Simulation summary

We ran r²SCAN+rVV10 on the etch step *Zr + *OH + HF(g) + HF(g) → *Zr-F + HF(g) + H2O(g) (HF turning OH into H2O, with a second HF as the proton's relay) on hydroxylated monoclinic ZrO2(001), with 7.5 bridging OH per nm² (1.07 nm² cell) and found that its outward surface dipole change per cell from before to after the step, with any gas-phase product removed is -0.17 e Å.
When the Va_P–H_i pair in zinc-blende indium monophosphide (spin-1/2 center with charge +1, near-Cs symmetry) is calculated with PBEsol on HSE06 geometries (remark: this charge is never the stable one), the total spin-up minus spin-down population of the H atoms is 0.09 electrons, the total spin-up minus spin-down population of the In atoms is 0.55 electrons and the total spin-up minus spin-down population of the P atoms is 0.36 electrons.
We ran HSE06 hybrid DFT on the Va_As–H_i pair in zinc-blende gallium monoarsenide (μ_tot(q = +1) = 1 μB, μ_tot(q = 0) = 0 μB) (remark: one charge is never the lowest (negative U); one vibration describes it poorly; from an extrapolated curve; such values missed their lab check) and found that its Huang–Rhys S of the final charge state +1 after a vertical transition at the geometry of charge state 0 is 72.
When an individual Mn atom on the (111) surface of Ir (unreacted on the surface) is calculated with GGA-PBEsol (remark: the same calculation in r2SCAN+rVV10 missed its lab check), the Eb = E_slab + E_atom − E_slab+atom is 4.20 eV.